Computed values

At the DFT (PBEsol) level, a (001)-oriented SrLaCo surface (#63) (t_film = 3.9 Å) shows a D(E) averaged from about 0.2 eV below to about 0.2 eV above EF of 1.002 states/eV per atom. According to TM, Ca₂LaAu₂ (#127) (remark: doubtful) has a D(E) averaged from about 0.2 eV below to about 0.2 eV above EF of 0.699 states/eV per atom. At the AM05 level, WNi₂ (#191) shows a D(E) averaged from about 0.2 eV below to about 0.2 eV above EF of 0.767 states/eV per atom, a Fermi velocity averaged over the Fermi surface of 4.302 10⁵ m/s, an isotropic shear modulus μ (Hill approximation) of 112.9 GPa, a Hill Young's modulus EH of 298.8 GPa, an elastic stiffness coefficient c11 of 477.8 GPa and an elastic stiffness coefficient c12 of 224.9 GPa. According to TM, YRh₂Sn (#139) has a D(E) averaged from about 0.2 eV below to about 0.2 eV above EF of 0.403 states/eV per atom and a Fermi velocity averaged over the Fermi surface of 5.360 10⁵ m/s. According to r2SCAN meta-GGA, a (101)-oriented Ti₂RuNi₂Al₅ surface (#123) (t_film = 11.4 Å) has a D(E) averaged from about 0.2 eV below to about 0.2 eV above EF of 0.629 states/eV per atom. At the r2SCAN+SOC level, the (110) surface of PdAu2Sn4 (C2/m) (11.7 Å film) shows a D(E) averaged from about 0.2 eV below to about 0.2 eV above EF of 0.402 states/eV per atom. According to r2SCAN+rVV10, YAuAgIn (#216) has a D(E) averaged from about 0.2 eV below to about 0.2 eV above EF of 0.340 states/eV per atom and a Fermi velocity averaged over the Fermi surface of 7.846 10⁵ m/s. At the DFT (PBEsol) level, a (110)-oriented Y₃Pt₂Si₃ surface (#63) (t_film = 7.8 Å) shows a D(E) averaged from about 0.2 eV below to about 0.2 eV above EF of 0.709 states/eV per atom. At the DFT (PBEsol) level, Ti5In2Sb (I4/mmm) shows a D(E) averaged from about 0.2 eV below to about 0.2 eV above EF of 0.910 states/eV per atom, an isotropic shear modulus μ (Hill approximation) of 62.81 GPa, a Hill Young's modulus EH of 160.2 GPa, an elastic stiffness coefficient c11 of 168.6 GPa, an elastic stiffness coefficient c12 of 105.9 GPa and an elastic stiffness coefficient c13 of 89.06 GPa. According to r2SCAN meta-GGA, a (112̄0)-oriented Ni₃Ag₃Sn₂ surface (#166) (t_film = 6.5 Å) (remark: doubtful) has a D(E) averaged from about 0.2 eV below to about 0.2 eV above EF of 0.482 states/eV per atom. According to r2SCAN meta-GGA, a (100)-oriented NbPd₄ surface (#87) (t_film = 9.4 Å) has a D(E) averaged from about 0.2 eV below to about 0.2 eV above EF of 0.632 states/eV per atom. At the HSE06 hybrid DFT level, Mg₂ScPd (#216) shows a D(E) averaged from about 0.2 eV below to about 0.2 eV above EF of 0.608 states/eV per atom and a Fermi velocity averaged over the Fermi surface of 4.992 10⁵ m/s. At the HSE06 hybrid DFT level, TiMo₄ (#166) shows a D(E) averaged from about 0.2 eV below to about 0.2 eV above EF of 0.392 states/eV per atom. According to DFT (PBEsol), a (010)-oriented Zr₂Ta₂MoC₅ surface (#44) (t_film = 9.0 Å) has a D(E) averaged from about 0.2 eV below to about 0.2 eV above EF of 0.335 states/eV per atom. At the r2SCAN meta-GGA level, a (001)-oriented LaZrAs surface (#129) (t_film = 8.2 Å) shows a D(E) averaged from about 0.2 eV below to about 0.2 eV above EF of 1.307 states/eV per atom. According to r2SCAN+SOC, the (10-10) surface of TaNbN2 (P-62m) (14.6 Å film) has a D(E) averaged from about 0.2 eV below to about 0.2 eV above EF of 0.296 states/eV per atom.